When Zn$_{5}$SnSeTe$_{5}$ (#8) is calculated with r²SCAN, the ρ is 5.541 g/cm³, the mean nearest-neighbour (NN) spacing is 2.638 Å, the length of lattice vector a is 24.23 Å, the b-axis length is 4.186 Å, the unit cell dimension c is 6.872 Å and the lattice parameter β (conventional cell) is 90.54 degrees.

When Al$_{3}$NiPt$_{2}$Zr$_{2}$Hf (#46) is calculated with r²SCAN, the ρ is 9.662 g/cm³, the mean nearest-neighbour (NN) spacing is 2.626 Å, the length of lattice vector a is 7.103 Å, the b-axis length is 12.22 Å and the unit cell dimension c is 7.054 Å.

We ran PBEsol on MnNaKH$_{6}$ (#131) and found that its ρ is 1.798 g/cm³, its mean nearest-neighbour (NN) spacing is 1.882 Å, its length of lattice vector a is 5.448 Å and its unit cell dimension c is 7.659 Å.

We ran r²SCAN on Pd$_{3}$IrY$_{2}$ (#166) and found that its ρ is 10.38 g/cm³, its mean nearest-neighbour (NN) spacing is 2.827 Å, its length of lattice vector a is 5.330 Å, its unit cell dimension c is 13.44 Å and its mean distance between the palladium site and the 6 closest atoms is 2.682 Å.

When CoMn$_{2}$Ge (#123) is calculated with PBEsol, the ρ is 8.669 g/cm³, the mean nearest-neighbour (NN) spacing is 2.528 Å, the length of lattice vector a is 3.576 Å, the unit cell dimension c is 3.617 Å and the mean distance between the manganese site and the 12 closest atoms is 2.538 Å.

We ran PBEsol on CuH (#225) and found that its ρ is 7.645 g/cm³, its mean nearest-neighbour (NN) spacing is 1.914 Å, its length of lattice vector a is 3.828 Å and its mean distance between the copper site and the 6 closest atoms is 1.914 Å. Experimentally, CuH (P63mc) has a density of 6.38 g/cm³ (298 K).

When RuTlCsBr$_{6}$ (#216) is calculated with r²SCAN, the ρ is 5.254 g/cm³, the mean nearest-neighbour (NN) spacing is 2.766 Å, the length of lattice vector a is 10.51 Å and the mean distance between the Br site and its first-shell neighbors is 2.494 Å.

When PbZrSr$_{2}$O$_{6}$ (#51) is calculated with HSE06, the ρ is 6.674 g/cm³, the mean nearest-neighbour (NN) spacing is 2.176 Å, the length of lattice vector a is 8.230 Å, the b-axis length is 5.862 Å and the unit cell dimension c is 5.875 Å.

We ran r²SCAN on InB$_{3}$N$_{4}$ (#160) and found that its ρ is 5.278 g/cm³, its mean nearest-neighbour (NN) spacing is 1.589 Å, its length of lattice vector a is 2.791 Å, its unit cell dimension c is 28.44 Å and its mean distance between the boron site and the 4 closest atoms is 1.649 Å.

When NiCaSi$_{2}$ (#166) is calculated with r²SCAN, the ρ is 3.701 g/cm³, the mean nearest-neighbour (NN) spacing is 2.497 Å, the length of lattice vector a is 3.858 Å, the unit cell dimension c is 16.18 Å and the minimum Ni–neighbor distance d$_{min}$ is 2.322 Å.

When InAg$_{2}$AsS$_{4}$ (#40) is calculated with r²SCAN, the ρ is 4.571 g/cm³, the mean nearest-neighbour (NN) spacing is 2.407 Å, the length of lattice vector a is 7.785 Å, the b-axis length is 8.085 Å and the unit cell dimension c is 12.32 Å.

We ran r²SCAN on MgGeBi$_{2}$ (#123) and found that its ρ is 8.254 g/cm³, its mean nearest-neighbour (NN) spacing is 3.248 Å, its length of lattice vector a is 3.950 Å, its unit cell dimension c is 6.639 Å and its mean distance between the germanium site and the 10 closest atoms is 3.264 Å.

When AlV$_{2}$B$_{2}$ (#65) is calculated with PBEsol, the ρ is 4.967 g/cm³, the mean nearest-neighbour (NN) spacing is 2.052 Å, the length of lattice vector a is 2.979 Å, the b-axis length is 11.10 Å, the unit cell dimension c is 3.042 Å and the mean distance between the vanadium site and the 6 closest atoms is 2.227 Å.

When PtNi$_{3}$ (#194) is calculated with PBEsol, the ρ is 13.22 g/cm³, the mean nearest-neighbour (NN) spacing is 2.502 Å, the length of lattice vector a is 5.095 Å, the unit cell dimension c is 4.149 Å and the mean distance between the platinum site and the 12 closest atoms is 2.555 Å.

We ran r²SCAN on Pb$_{3}$Ru$_{2}$La$_{3}$ (#12) and found that its ρ is 9.538 g/cm³, its mean nearest-neighbour (NN) spacing is 2.799 Å, its length of lattice vector a is 17.07 Å, its b-axis length is 4.910 Å, its unit cell dimension c is 5.189 Å and its lattice parameter β (conventional cell) is 96.73 degrees.

We ran r²SCAN on Bi$_{3}$La$_{4}$Te (#47) and found that its ρ is 7.501 g/cm³ and its mean nearest-neighbour (NN) spacing is 3.297 Å.